Q: What does DFT (r2SCAN) give for Bi3Lu2La in P63/mcm?
A: The D_calc is 9.37 g cm⁻³, the energy relative to competing phases is 88 meV atom⁻¹, the cohesion energy is 4.20 eV per atom and the total DOS at the Fermi energy is 0.13 per eV per atom.

Task: estimate the DFT (r2SCAN) result for Al4Re3W in P4mm.
Answer: D_calc 12.28 g cm⁻³, energy relative to competing phases -14 meV atom⁻¹, cohesion energy 5.95 eV per atom and total DOS at the Fermi energy 0.31 per eV per atom

Task: estimate the DFT-PBE result for Sr3PbS4 in Pm-3m.
Answer: D_calc 4.50 g cm⁻³, energy relative to competing phases -10 meV atom⁻¹ and cohesion energy 4.27 eV per atom

Task: estimate the DFT-PBE result for La2CaP2Cl2 in R-3m.
Answer: D_calc 3.47 g cm⁻³, energy relative to competing phases 108 meV atom⁻¹ and cohesion energy 4.74 eV per atom

Task: estimate the r2SCAN+U result for Fe2LuO4 in P1.
Answer: D_calc 6.74 g cm⁻³ and energy relative to competing phases 42 meV atom⁻¹

Q: What does DFT (r2SCAN) give for InAu4PtY2 in R3m?
A: The D_calc is 13.10 g cm⁻³, the cohesion energy is 4.54 eV per atom and the total DOS at the Fermi energy is 0.342 per eV per atom.

Q: What does r2SCAN+rVV10 give for Zn2LuPS2 in P63mc?
A: The D_calc is 5.54 g cm⁻³, the energy relative to competing phases is 5 meV atom⁻¹ and the cohesion energy is 4.19 eV per atom.

Q: What does DFT (r2SCAN) give for Nb3Zr in Cmme?
A: The D_calc is 8.00 g cm⁻³, the energy relative to competing phases is 54 meV atom⁻¹, the cohesion energy is 6.19 eV per atom and the total DOS at the Fermi energy is 1.33 per eV per atom.

Q: What does r2SCAN+rVV10 give for Au2TlI3 in P-421m?
A: The D_calc is 7.82 g cm⁻³, the energy relative to competing phases is 63 meV atom⁻¹ and the cohesion energy is 2.60 eV per atom.

Task: estimate the DFT (r2SCAN) result for Nb2MgN4 in Cc.
Answer: D_calc 5.09 g cm⁻³ and cohesion energy 5.95 eV per atom

Q: What does DFT (r2SCAN) give for CrWSi in Cmcm?
A: The D_calc is 11.40 g cm⁻³, the energy relative to competing phases is 5 meV atom⁻¹, the cohesion energy is 5.55 eV per atom and the total DOS at the Fermi energy is 0.43 per eV per atom.

Q: What does r2SCAN+rVV10 give for Sr6Sb3P in R-3c?
A: The D_calc is 4.27 g cm⁻³ and the cohesion energy is 3.57 eV per atom.

Q: What does r2SCAN+rVV10 give for MnNaSi2O6 pyroxene?
A: The D_calc is 3.64 g cm⁻³ and the cohesion energy is 5.85 eV per atom.
In experiments on it, the density is 3.51 g/cm³ (clinopyroxene).

Task: estimate the DFT-PBE result for TiCu2K2S4 in P42/nnm.
Answer: D_calc 3.12 g cm⁻³, energy relative to competing phases -70 meV atom⁻¹ and cohesion energy 4.00 eV per atom

Task: estimate the r2SCAN+rVV10 result for PtYBr in P4/nmm.
Answer: D_calc 8.66 g cm⁻³, energy relative to competing phases 152 meV atom⁻¹, cohesion energy 5.47 eV per atom and total DOS at the Fermi energy 0.51 per eV per atom

Task: estimate the r2SCAN+U result for RbFe2F6 in Imma.
Answer: D_calc 3.67 g cm⁻³ and energy relative to competing phases 3 meV atom⁻¹